Computed values

We ran r²SCAN on Hf3SnO8 in I-42m and found that its min. optical phonon freq. at Γ (imag. as negative) is 42.11 1/cm.
When TiTe2Se in P21/m is calculated with HSE06+D3(BJ), the calculated electronic band gap is 0.0 eV.
We ran r2SCAN+SOC on Ag2MgSrSi2 in P-3m1 and found that its average volume per atom is 21 Å^3/atom.
When SnB2O3F2 in P31m is calculated with rVV10, the orientationally averaged effective hole mass (harmonic average) is 1.535 m0, the G_VRH is 50.54 GPa, the Young's modulus E in the Hill approximation is 122.5 GPa, the c11 is 228.8 GPa and the c12 is 62.53 GPa.
We ran r²SCAN on TiRh2Zn in Fm-3m and found that its average DOS within approximately ±0.2 eV of the Fermi level is 0.140 states/eV per atom, its ħω_p (directional average) is 2.425 eV and its ρ × λ (directional average) is 45.69 10⁻¹⁶ Ω m².
When Pd8Pt2NbTa in C2/m (+4.5% uniaxial strain along [100], other dimensions held) is calculated with GGA-PBEsol (remark: without LO-TO splitting), the highest optical phonon frequency at Γ is 196 1/cm.
We ran GGA-PBEsol on Bi3O4Br in P4/mmm and found that its refractive index n (λ = 193 nm) is 2.049, its k (193 nm) is 2.075 and its directionally averaged long-wavelength refractive index is 2.620.
We ran HSE on Al2La2Se in C2/m and found that its average volume per atom is 27 Å^3/atom.
When Mg4SiGeO8 in P3m1 is calculated with r²SCAN, the ΔH_f is -2.8 eV/atom.
We ran GGA-PBEsol on GaCdCrF6 in P312 (remark: without LO-TO splitting) and found that its highest optical phonon frequency at Γ is 486 1/cm.
We ran r²SCAN on Hf3Se3S2Te in P1 (remark: doubtful: it includes the strain energy of another functional's geometry) and found that its ΔH_f is -1.5 eV/atom.
When CuZr2As4 in P-4m2 is calculated with GGA-PBEsol, the electron-phonon resistivity at 300 K is 17 μΩ·cm.